[MACE-MPA-0 (machine-learned potential)] Co2 Pd1 Si3 Ti3 [Amm2]: lowest zone-center optical phonon frequency (negative if imaginary) = 124.0 cm⁻¹
[SevenNet-l3i5 (machine-learned potential)] La2 S7 Zr2 [Fd-3m]: lowest zone-center optical phonon frequency (negative if imaginary) = 26.87 cm⁻¹
[MACE-MPA-0 (machine-learned potential)] Al3 Cu3 Rh1 [R3m]: lowest zone-center optical phonon frequency (negative if imaginary) = 53.34 cm⁻¹
[DFT (PBEsol)] Mo5 Zr3 [Im-3m]: lowest zone-center optical phonon frequency (negative if imaginary) = 126.5 cm⁻¹
[DFT (PBEsol)] C1 La1 Os2 Zn2 [P4/mmm]: lowest zone-center optical phonon frequency (negative if imaginary) = 96.41 cm⁻¹
[r2SCAN meta-GGA] Al7 Cd1 Sr2 [P-4m2]: lowest zone-center optical phonon frequency (negative if imaginary) = 55.21 cm⁻¹
[MACE-MPA-0 (machine-learned potential)] Be4 Ge1 Os1 [F-43m]: lowest zone-center optical phonon frequency (negative if imaginary) = 180.3 cm⁻¹
[DFT (PBEsol)] Ca1 Cl6 Ti1 [R-3]: lowest zone-center optical phonon frequency (negative if imaginary) = 82.06 cm⁻¹, onset of the high-absorption region (α ≥ 10/μm) = 2.230 eV, reflectivity R(λ = 589 nm) = 24.35 %, real part of the complex refractive index at 589 nm = 2.942, extinction coefficient k at 589 nm = 0.123, real part of the complex refractive index at 193 nm = 1.884
[vdW-DF-C09] CsRb3S2 [P-4m2]: lowest zone-center optical phonon frequency (negative if imaginary) = 47.38 cm⁻¹
[SevenNet-0 (machine-learned potential)] Ag4 Ba1 Mg2 [I4/mmm]: lowest zone-center optical phonon frequency (negative if imaginary) = 46.81 cm⁻¹
[MACE-MPA-0 (machine-learned potential)] In1 La1 O4 Sr1 [I4mm]: lowest zone-center optical phonon frequency (negative if imaginary) = -103.7 cm⁻¹
[MACE-MPA-0 (machine-learned potential)] GaAl4P4As [I-4]: lowest zone-center optical phonon frequency (negative if imaginary) = 120.2 cm⁻¹
[MACE-MPA-0 (machine-learned potential)] Cd3 Cr1 [Pm-3m] (remark: not the ground state): lowest zone-center optical phonon frequency (negative if imaginary) = 82.59 cm⁻¹
[PET-OMat-S (machine-learned potential)] Al1 As2 Ga5 Sb4 [Cm]: lowest zone-center optical phonon frequency (negative if imaginary) = 42.78 cm⁻¹
[DFT (PBEsol)] Au4 W1 [R-3m]: lowest zone-center optical phonon frequency (negative if imaginary) = 31.48 cm⁻¹
[r2SCAN+D3(BJ)] C18H16S2 [P2_1/c]: lowest zone-center optical phonon frequency (negative if imaginary) = 34.18 cm⁻¹